Computed values

| crystal | symmetry | theory | result |
|---|---|---|---|
| Ag2HgGeTe2Se2 | C2 | r2SCAN+rVV10 | average phonon frequency of the Ag atoms 77 cm^-1; average phonon frequency of the Hg atoms 54 cm^-1; average phonon frequency of the Ge atoms 182 cm^-1; average phonon frequency of the Te atoms 108 cm^-1; average phonon frequency of the Se atoms 143 cm^-1 |
| AgRuO4 | I41/a | r2SCAN | mean phonon frequency 317 cm^-1; first-moment Debye temperature 609 K; width of the widest forbidden frequency range between phonon bands 339 cm^-1; ZPE 59.0 meV per atom; c_v at 298 K 0.434 J/g·K |
| silver aluminum selenide (AgAlSe₂) | P4₂/m | r2SCAN+rVV10 | average phonon frequency of the Ag atoms 75 cm^-1; average phonon frequency of the Al atoms 306 cm^-1; average phonon frequency of the Se atoms 145 cm^-1 |
| Ge1 Li1 Nb1 O5 | Pnma | r2SCAN | average phonon frequency of the Li atoms 293 cm^-1; average phonon frequency of the Ge atoms 303 cm^-1; average phonon frequency of the Nb atoms 264 cm^-1; average phonon frequency of the O atoms 456 cm^-1 |